r2SCAN+rVV10 run on UIClF [No. 160] finished: overall nucleus-to-nucleus thickness of the 2D sheet = 3.94 Å, lattice strain on going from bulk to free-standing monolayer = 0.0 %, repeat distance per layer in the bulk = 7.06 Å, nearest atom-pair distance across the interlayer gap = 3.96 Å